{"formula": "HfZn2Ga", "sg": "P4/mmm", "xc": "DFT-r2SCAN", "per-atom electron population of the occupied Hf(5d) states": 3.8, "band center ε_5d − EF of occupied Hf states [eV]": -2.23, "per-atom electron population of the occupied Zn(3d) states": 9.9, "band center ε_3d − EF of occupied Zn states [eV]": -7.44, "per-atom electron population of the occupied Ga(4s) states": 1.3, "band center ε_4s − EF of occupied Ga states [eV]": -6.80}
{"formula": "Ti3Fe5P4", "sg": "Pm", "xc": "DFT-r2SCAN", "per-atom electron population of the occupied Ti(3d) states": 3.1, "band center ε_3d − EF of occupied Ti states [eV]": -2.54, "per-atom electron population of the occupied Fe(3d) states": 6.9, "band center ε_3d − EF of occupied Fe states [eV]": -2.58, "per-atom electron population of the occupied P(3p) states": 3.8, "band center ε_3p − EF of occupied P states [eV]": -5.31}
{"formula": "CaPd", "sg": "Pnma", "xc": "DFT-r2SCAN", "per-atom electron population of the occupied Pd(4d) states": 9.7, "band center ε_4d − EF of occupied Pd states [eV]": -2.51}
{"formula": "cubic RuO4", "xc": "r²SCAN+rVV10", "per-atom electron population of the occupied Ru(4d) states": 5.0, "ruthenium 4d band centre (filled states only, valence band top at zero) [eV]": -4.94, "per-atom electron population of the occupied O(2p) states": 4.5, "oxygen 2p band centre (filled states only, valence band top at zero) [eV]": -1.76}
{"formula": "C17H19ClO", "sg": "P-1", "xc": "r²SCAN+rVV10", "per-atom electron population of the occupied Cl(3p) states": 5.2, "chlorine 3p band centre (filled states only, valence band top at zero) [eV]": -2.65}
{"formula": "AuSn4Sb", "sg": "Cmcm", "xc": "DFT-r2SCAN", "per-atom electron population of the occupied Au(5d) states": 9.6, "band center ε_5d − EF of occupied Au states [eV]": -4.90, "per-atom electron population of the occupied Sn(5s) states": 1.6, "band center ε_5s − EF of occupied Sn states [eV]": -7.03, "per-atom electron population of the occupied Sn(5p) states": 2.5, "band center ε_5p − EF of occupied Sn states [eV]": -3.27}
{"formula": "Rb3TlNp2Se6", "sg": "C2/m", "xc": "r²SCAN+rVV10", "per-atom electron population of the occupied Np(5f) states": 3.9, "neptunium 5f band centre (filled states only, valence band top at zero) [eV]": -1.25, "per-atom electron population of the occupied Se(4p) states": 4.7, "selenium 4p band centre (filled states only, valence band top at zero) [eV]": -2.05}
{"formula": "ScZr2Al6", "sg": "P6/mmm", "xc": "DFT-r2SCAN", "per-atom electron population of the occupied Sc(3d) states": 2.0, "band center ε_3d − EF of occupied Sc states [eV]": -1.98, "per-atom electron population of the occupied Zr(4d) states": 3.3, "band center ε_4d − EF of occupied Zr states [eV]": -2.34, "per-atom electron population of the occupied Al(3p) states": 2.3, "band center ε_3p − EF of occupied Al states [eV]": -3.58}
{"formula": "La4Zn", "sg": "I4/mmm", "xc": "DFT-r2SCAN", "per-atom electron population of the occupied La(5d) states": 2.4, "band center ε_5d − EF of occupied La states [eV]": -0.96, "per-atom electron population of the occupied La(4f) states": 0.1, "band center ε_4f − EF of occupied La states [eV]": -0.65, "per-atom electron population of the occupied Zn(3d) states": 9.9, "band center ε_3d − EF of occupied Zn states [eV]": -7.12}
{"formula": "LaCoZn2Ga", "sg": "P4/mmm", "xc": "DFT-r2SCAN", "per-atom electron population of the occupied Zn(3d) states": 9.9, "band center ε_3d − EF of occupied Zn states [eV]": -7.13, "per-atom electron population of the occupied Ga(4s) states": 1.3, "band center ε_4s − EF of occupied Ga states [eV]": -6.32, "per-atom electron population of the occupied Ga(4p) states": 2.5, "band center ε_4p − EF of occupied Ga states [eV]": -2.57}
{"formula": "CaCuAu4", "sg": "C2/m", "xc": "DFT-r2SCAN", "per-atom electron population of the occupied Cu(3d) states": 9.8, "band center ε_3d − EF of occupied Cu states [eV]": -2.55, "per-atom electron population of the occupied Au(5d) states": 9.8, "band center ε_5d − EF of occupied Au states [eV]": -4.32}
{"formula": "C4H9N4Sb", "sg": "P-1", "xc": "r²SCAN+rVV10", "per-atom electron population of the occupied Sb(5s) states": 1.6, "antimony 5s band centre (filled states only, valence band top at zero) [eV]": -7.11, "per-atom electron population of the occupied Sb(5p) states": 1.9, "antimony 5p band centre (filled states only, valence band top at zero) [eV]": -3.13, "per-atom electron population of the occupied C(2p) states": 3.0, "carbon 2p band centre (filled states only, valence band top at zero) [eV]": -4.50}
{"formula": "LiTlSnBr4", "sg": "P21/m", "xc": "r²SCAN+rVV10", "per-atom electron population of the occupied Br(4p) states": 5.5, "bromine 4p band centre (filled states only, valence band top at zero) [eV]": -1.92}
{"formula": "C3H10ClNO3", "sg": "P212121", "xc": "r²SCAN+rVV10", "per-atom electron population of the occupied C(2p) states": 2.6, "carbon 2p band centre (filled states only, valence band top at zero) [eV]": -4.43, "per-atom electron population of the occupied H(1s) states": 0.5, "hydrogen 1s band centre (filled states only, valence band top at zero) [eV]": -5.37, "per-atom electron population of the occupied O(2p) states": 4.8, "oxygen 2p band centre (filled states only, valence band top at zero) [eV]": -3.40}
{"formula": "CuAgSn", "sg": "F-43m", "xc": "DFT-r2SCAN", "per-atom electron population of the occupied Cu(3d) states": 9.7, "band center ε_3d − EF of occupied Cu states [eV]": -3.24, "per-atom electron population of the occupied Ag(4d) states": 9.8, "band center ε_4d − EF of occupied Ag states [eV]": -4.95, "per-atom electron population of the occupied Sn(5s) states": 1.6, "band center ε_5s − EF of occupied Sn states [eV]": -7.30}
{"formula": "Pt2Cu5Al", "sg": "Pbam", "xc": "DFT-r2SCAN", "per-atom electron population of the occupied Pt(5d) states": 9.2, "band center ε_5d − EF of occupied Pt states [eV]": -3.84, "per-atom electron population of the occupied Cu(3d) states": 9.8, "band center ε_3d − EF of occupied Cu states [eV]": -2.97, "per-atom electron population of the occupied Al(3p) states": 2.4, "band center ε_3p − EF of occupied Al states [eV]": -4.77}
{"formula": "Co2Mn3Ti(PO4)6", "sg": "P1", "xc": "r²SCAN+U", "per-atom electron population of the occupied P(3p) states": 1.0, "phosphorus 3p band centre (filled states only, valence band top at zero) [eV]": -5.99, "per-atom electron population of the occupied O(2p) states": 5.0, "oxygen 2p band centre (filled states only, valence band top at zero) [eV]": -3.80}
{"formula": "WCo3", "sg": "Pm-3m", "xc": "DFT-r2SCAN", "per-atom electron population of the occupied W(5d) states": 5.0, "band center ε_5d − EF of occupied W states [eV]": -4.09, "per-atom electron population of the occupied Co(3d) states": 7.9, "band center ε_3d − EF of occupied Co states [eV]": -2.40}
{"formula": "Gd2ZnSb4", "sg": "P-4m2", "xc": "r²SCAN+rVV10", "per-atom electron population of the occupied Gd(5d) states": 2.2, "band center ε_5d − EF of occupied Gd states [eV]": -2.76, "per-atom electron population of the occupied Gd(4f) states": 7.1, "band center ε_4f − EF of occupied Gd states [eV]": -5.55, "per-atom electron population of the occupied Zn(3d) states": 9.9, "band center ε_3d − EF of occupied Zn states [eV]": -7.71}
{"formula": "YGaSnBr6", "sg": "P42nm", "xc": "r²SCAN+rVV10", "per-atom electron population of the occupied Sn(5p) states": 1.4, "per-atom electron population of the occupied Br(4p) states": 5.4, "bromine 4p band centre (filled states only, valence band top at zero) [eV]": -2.74}
{"formula": "CaLa2CoO6", "sg": "P-1", "xc": "r²SCAN+U", "per-atom electron population of the occupied La(5d) states": 1.2, "lanthanum 5d band centre (filled states only, valence band top at zero) [eV]": -2.21, "per-atom electron population of the occupied La(4f) states": 0.2, "lanthanum 4f band centre (filled states only, valence band top at zero) [eV]": -1.42, "per-atom electron population of the occupied Co(3d) states": 6.9, "cobalt 3d band centre (filled states only, valence band top at zero) [eV]": -3.29}
{"formula": "cubic NaClO3", "xc": "DFT-r2SCAN", "per-atom electron population of the occupied Cl(3p) states": 2.4, "chlorine 3p band centre (filled states only, valence band top at zero) [eV]": -6.70, "per-atom electron population of the occupied O(2p) states": 4.8, "oxygen 2p band centre (filled states only, valence band top at zero) [eV]": -2.73}
{"formula": "Fe2Pt6B", "sg": "Fm-3m", "xc": "DFT-r2SCAN", "per-atom electron population of the occupied Fe(3d) states": 6.3, "band center ε_3d − EF of occupied Fe states [eV]": -4.16, "per-atom electron population of the occupied Pt(5d) states": 9.0, "band center ε_5d − EF of occupied Pt states [eV]": -3.82, "per-atom electron population of the occupied B(2p) states": 2.6, "band center ε_2p − EF of occupied B states [eV]": -6.37}
{"formula": "Ni5GeP2", "sg": "Immm", "xc": "DFT-r2SCAN", "per-atom electron population of the occupied Ni(3d) states": 8.8, "band center ε_3d − EF of occupied Ni states [eV]": -2.39, "per-atom electron population of the occupied Ge(4s) states": 1.6, "band center ε_4s − EF of occupied Ge states [eV]": -9.38, "per-atom electron population of the occupied Ge(4p) states": 3.0, "band center ε_4p − EF of occupied Ge states [eV]": -4.26}
{"formula": "Y6Fe2Ga", "sg": "Immm", "xc": "DFT-r2SCAN", "per-atom electron population of the occupied Ga(4p) states": 2.6, "band center ε_4p − EF of occupied Ga states [eV]": -1.57}
{"formula": "Cu5Zn4Ga", "sg": "P4/mmm", "xc": "DFT-r2SCAN", "per-atom electron population of the occupied Cu(3d) states": 9.8, "band center ε_3d − EF of occupied Cu states [eV]": -3.57, "per-atom electron population of the occupied Zn(3d) states": 10, "band center ε_3d − EF of occupied Zn states [eV]": -7.78, "per-atom electron population of the occupied Ga(4s) states": 1.3, "band center ε_4s − EF of occupied Ga states [eV]": -7.34}
{"formula": "TiV2Pt9", "sg": "P4/mmm", "xc": "DFT-r2SCAN", "per-atom electron population of the occupied Ti(3d) states": 2.7, "band center ε_3d − EF of occupied Ti states [eV]": -3.22, "per-atom electron population of the occupied V(3d) states": 3.7, "band center ε_3d − EF of occupied V states [eV]": -2.14, "per-atom electron population of the occupied Pt(5d) states": 8.9, "band center ε_5d − EF of occupied Pt states [eV]": -3.88}
{"formula": "C14H12N2O4SZn", "sg": "P-1", "xc": "r²SCAN+rVV10", "per-atom electron population of the occupied N(2p) states": 3.7, "nitrogen 2p band centre (filled states only, valence band top at zero) [eV]": -4.65, "per-atom electron population of the occupied H(1s) states": 0.7, "hydrogen 1s band centre (filled states only, valence band top at zero) [eV]": -5.13, "per-atom electron population of the occupied Zn(3d) states": 9.9, "zinc 3d band centre (filled states only, valence band top at zero) [eV]": -4.73}
{"formula": "B2 NiSi", "xc": "DFT-r2SCAN", "per-atom electron population of the occupied Ni(3d) states": 8.9, "band center ε_3d − EF of occupied Ni states [eV]": -3.42, "per-atom electron population of the occupied Si(3p) states": 2.9, "band center ε_3p − EF of occupied Si states [eV]": -6.22}
{"formula": "Rb3Co2Cl8", "sg": "R-3m", "xc": "r²SCAN+U+rVV10", "per-atom electron population of the occupied Rb(4p) states": 6.0, "band center ε_4p − EF of occupied Rb states [eV]": -9.16, "per-atom electron population of the occupied Co(3d) states": 7.1, "band center ε_3d − EF of occupied Co states [eV]": -3.73, "per-atom electron population of the occupied Cl(3p) states": 5.6, "band center ε_3p − EF of occupied Cl states [eV]": -1.88}
{"formula": "Zr4TiSiSb2", "sg": "I4/mcm", "xc": "DFT-r2SCAN", "per-atom electron population of the occupied Sb(5s) states": 1.5, "band center ε_5s − EF of occupied Sb states [eV]": -10.42, "per-atom electron population of the occupied Sb(5p) states": 3.7, "band center ε_5p − EF of occupied Sb states [eV]": -3.78}
{"formula": "Ca5La", "sg": "P-62m", "xc": "DFT-r2SCAN", "per-atom electron population of the occupied La(5d) states": 3.0, "band center ε_5d − EF of occupied La states [eV]": -0.76, "per-atom electron population of the occupied La(4f) states": 0.1, "band center ε_4f − EF of occupied La states [eV]": -0.56}